DFT results

formula & case & method & remark & result \\
\hline
initially clean buckled-dimer Si(100)-p(2×2) with 13.5 F atoms added per nm² & one impact of a neutral 5 eV F atom, normally incident, aim offset 0.1 Å from the highest Si atom, line passing F (0.8 Å above the top) at 1.30 Å and F (0.6 Å above the top) at 1.50 Å, slab 0 K, depth origin at the host's highest atom, increasing downward, negative above & r2SCAN molecular dynamics & the total energy wasn't well conserved; one trajectory, not a mean & slab kinetic energy at 1.2 fs 0.00 eV; slab kinetic energy at 9.8 fs 0.02 eV; slab kinetic energy at 18.3 fs 0.25 eV; slab kinetic energy at 28.9 fs 2.90 eV; slab kinetic energy at 30.4 fs 3.24 eV; slab kinetic energy at 41.3 fs 3.09 eV \\
freestanding graphene & one impact of a neutral 50 eV Ar atom, incident perpendicular to a 0 K slab, targeted 0.1 Å from the middle of the widest opening between the top atoms, undeflected path passing 1.32 Å from one top C atom and 1.36 Å from another, depths positive below and negative above the uppermost host atom & r2SCAN molecular dynamics & one trajectory, not a mean & slab kinetic energy at 219.6 fs 21.39 eV \\
bare ($\bar{1}$11)-oriented monoclinic HfO$_{2}$ surface & one impact of a neutral 50 eV Ne atom, perpendicular incidence, aimed 0.1 Å off the highest Hf atom, path 1.69 Å from O (at the top) and 0.10 Å from Hf (0.9 Å below the top), substrate at 0 K, depths from the host's highest atom, positive downward, negative above & r2SCAN molecular dynamics & the pseudopotentials make the closest collision's repulsion too high; the total energy wasn't well conserved; one trajectory, not a mean & slab kinetic energy at 491.1 fs 5.70 eV \\
bare Cu(110) slab & one impact of a neutral 25 eV Ar atom, normal incidence, impact parameters 1.25 Å to top-layer Cu and 1.01 Å to Cu at depth 1.1 Å, slab at 0 K, depth measured from the topmost host atom, positive inward & r2SCAN molecular dynamics & one trajectory, not a mean & slab kinetic energy at 41.4 fs 7.86 eV; slab kinetic energy at 43.4 fs 9.49 eV; slab kinetic energy at 65 fs 12.82 eV; slab kinetic energy at 83.8 fs 11.37 eV; slab kinetic energy at 117.3 fs 8.23 eV; slab kinetic energy at 133.7 fs 6.58 eV \\
reconstructed bare β-Si$_{3}$N$_{4}$(0001) & one impact of a neutral 25 eV He atom, incidence along the surface normal, impact parameter 1.78 Å with respect to N at 0.8 Å depth and 0.46 Å with respect to Si at 1.9 Å depth, surface temperature 0 K, depth counted downward from the top host atom & r2SCAN molecular dynamics & the pseudopotentials make the closest collision's repulsion too low; one trajectory, not a mean & slab kinetic energy at 83.7 fs 3.40 eV \\
substrate-free single-layer h-BN & one impact of a neutral 35 eV Ar atom, perpendicular impact aimed 0.71 Å off a top B and 0.73 Å off a top N, slab held at 0 K, depths counted downward from the highest host atom, negative above it & r2SCAN molecular dynamics & one trajectory, not a mean & slab kinetic energy at 64.5 fs 15.50 eV; slab kinetic energy at 105 fs 16.00 eV; slab kinetic energy at 141.1 fs 19.47 eV; slab kinetic energy at 176 fs 15.66 eV; slab kinetic energy at 208 fs 13.10 eV; slab kinetic energy at 249.4 fs 14.36 eV \\
initially bare TiN(100), after adding 8.4 Cl per nm² & one impact of a neutral 25 eV Ar atom, normal incidence, impact parameters 1.36 Å to Cl (2.2 Å above the surface) and 1.01 Å to N (0.3 Å below), slab at 0 K, depth measured from the topmost host atom, positive inward & r2SCAN molecular dynamics & one trajectory, not a mean & slab kinetic energy at 1.2 fs 0.00 eV; slab kinetic energy at 7.1 fs 0.00 eV; slab kinetic energy at 13 fs 0.01 eV; slab kinetic energy at 19.2 fs 0.27 eV; slab kinetic energy at 25.9 fs 2.27 eV; slab kinetic energy at 33.3 fs 5.21 eV \\
W(110) surface, bare before 14.2 F per nm² were added & one impact of a neutral 25 eV Ar atom, incident along the normal, aimed at a point 0.1 Å from the middle of the widest gap between the top atoms, on a line that passes 1.92 Å from F 1.6 Å above the top and 1.74 Å from F 1.2 Å above the top, slab at 0 K, depths below the host's highest atom, negative above it & r2SCAN molecular dynamics & one trajectory, not a mean & slab kinetic energy at 132.1 fs 5.28 eV \\
bare amorphous Al2O3 & one impact of a neutral 50 eV Ar atom, incident along the normal, on a line that passes 0.79 Å from O 0.6 Å below the top and 0.88 Å from Al 1.2 Å below the top, slab at 0 K, depths below the host's highest atom, negative above it & r2SCAN molecular dynamics & one trajectory, not a mean; a learned potential made the glass & slab kinetic energy at 31.6 fs 29.49 eV; slab kinetic energy at 52.6 fs 21.21 eV; slab kinetic energy at 79.8 fs 16.90 eV; slab kinetic energy at 101.3 fs 18.30 eV; slab kinetic energy at 139.3 fs 18.00 eV; slab kinetic energy at 157.9 fs 17.60 eV \\
unpassivated a-InGaZnO$_{4}$ & one impact of a neutral 15 eV Ar atom, incident along the surface normal, impact point 0.1 Å from the centre of the widest gap among the topmost atoms, path 1.13 Å from O at 1.8 Å below the top and 1.83 Å from Zn at 2.4 Å below the top, substrate at 0 K, depths relative to the highest host atom, positive downward & r2SCAN molecular dynamics & the total energy wasn't well conserved; one trajectory, not a mean; a learned potential made the glass & slab kinetic energy at 1.3 fs 0.00 eV; slab kinetic energy at 8.9 fs 0.00 eV; slab kinetic energy at 16.7 fs 0.07 eV; slab kinetic energy at 25.1 fs 1.44 eV; slab kinetic energy at 34.9 fs 4.38 eV; slab kinetic energy at 46.1 fs 4.16 eV \\
amorphous SiO$_{2}$ bearing 2.1 trimethylsiloxy (OSiMe3) groups and 2.1 OH groups per nm² & one impact of a neutral 25 eV Ar atom, normal incidence, impact parameters 1.65 Å to H (1.5 Å above the surface) and 0.92 Å to O (1.2 Å below), slab at 0 K, depth measured from the topmost host atom, positive inward & r2SCAN molecular dynamics & the total energy wasn't well conserved; one trajectory, not a mean; a learned potential made the glass & slab kinetic energy at 37.4 fs 1.68 eV; slab kinetic energy at 40 fs 3.17 eV; slab kinetic energy at 77 fs 10.18 eV; slab kinetic energy at 136.3 fs 10.50 eV; slab kinetic energy at 225 fs 9.30 eV; slab kinetic energy at 330.9 fs 7.99 eV \\
monolayer of MoS2 & one impact of a neutral 50 eV Ar atom, incident at 75° from the normal, on a line that passes 1.74 Å from S at the top and 1.81 Å from S at the top, slab at 0 K, depths below the host's highest atom, negative above it & r2SCAN molecular dynamics & one trajectory, not a mean & slab kinetic energy at 125.6 fs 1.77 eV; slab kinetic energy at 167.1 fs 2.04 eV \\
Ge(100)-(2×1), with one Cl on each dimer atom & one impact of a neutral 25 eV Ar atom, incident along the normal, on a line that passes 0.90 Å from Cl 2.0 Å above the top and 0.65 Å from Ge at the top, slab at 0 K, depths below the host's highest atom, negative above it & r2SCAN molecular dynamics & one trajectory, not a mean & slab kinetic energy at 1.2 fs 0.00 eV; slab kinetic energy at 7.1 fs 0.00 eV; slab kinetic energy at 13 fs 0.01 eV; slab kinetic energy at 19.3 fs 0.40 eV; slab kinetic energy at 25.1 fs 3.70 eV; slab kinetic energy at 26.9 fs 5.62 eV \\